At the rev-vdW-DF2 level, the reaction Mo((CH3)3CN)2(N(CH3)2)(NH3)* → Mo((CH3)3CN)2(N(CH3)2)* + NH3* on Mo/N-terminated β-Mo2N(001) (remark: this method puts whole depositions too far uphill; the program warned about an electronic state) shows a reaction energy with each species adsorbed separately of -0.64 eV. At the HSE06-D3(BJ)//r2SCAN+rVV10 level, the reaction Hf(NMe2)4 → HfC8H24N4(H)* (in which the surface's O-H bond parts, with what it took from the surface in brackets; Hf(NMe2)4 = tetrakis(dimethylamido)hafnium) at a full inhibitor layer of ethanol (bound by EtOH + OH* → C2H5O* + H2O; 5.9 per nm²), less one molecule per cell, on amorphous HfO2 with 6.7 OH per 100 Å² of surface (1.19 nm² cell) (remark: not checked against measurements; a product has no bond to the surface, and might desorb; one patch of a glass that a learned potential made) shows a reaction energy with the products still adsorbed, referenced to the separated reactants of -0.23 eV. At the rev-vdW-DF2 level, the reaction Rh(C2H4)2(acac)* → Rh(C2H4)(acac)* + C2H4* on Rh(211) (acac: acetylacetonate) (remark: this method puts whole depositions too far uphill) shows a reaction energy with each species adsorbed separately of -1.49 eV. At the ωB97M-V//r2SCAN+rVV10 level, the reaction Si-H* + MoO2Cl2 → Si-MoO2Cl* + HCl on H/4H-SiC(0001) (one H on every first-layer Si) (0.98 nm² cell) (remark: not checked against measurements; on the hexagonally stacked one of this polytype's two terraces) shows a reaction energy with the products still adsorbed, referenced to the separated reactants of 0.86 eV, an overall reaction energy, separated reactants to separated products of 1.09 eV and a desorption energy of the gaseous by-product of 0.23 eV. According to ωB97M-V//r2SCAN+rVV10, the reaction H* + H* → H2(g) (recombinative desorption) at two bonded surface atoms (Ga-H and N-H) on otherwise bare GaN(10-10) surface under +3.0% biaxial strain (1.40 nm² cell) (remark: not checked against measurements) has a reaction energy to the separated products of 1.96 eV, a ΔE(ads. products), pre-desorption reaction energy of 1.80 eV and a desorption energy of the gaseous product of 0.16 eV. According to rev-vdW-DF2, SiF2_ads → SiF_ads + F_ads on silicon-terminated NiSi2(111) (remark: not checked against measurements) has a reaction energy with each species adsorbed separately of -0.02 eV. At the RPBE//r2SCAN+rVV10 level, the reaction SiH2(g) + H* → SiH3* (insertion in a surface bond) at a surface Ge atom next to Ge on Si(001)-(2×1)-H surface (2.36 nm² cell) (remark: not checked against measurements; a structure isn't fully relaxed) shows an energy of reaction, from isolated reactants to product of -2.59 eV. At the r2SCAN+rVV10//rev-vdW-DF2 level, the reaction cyclo[CH(SiH2)CHCHCHCH]* → cyclo[CH(SiH)CHCHCHCH]* + H* on Si-terminated hexagonal MoSi2(10-11) (remark: not checked against measurements) shows a reaction energy with each species adsorbed separately of -0.62 eV.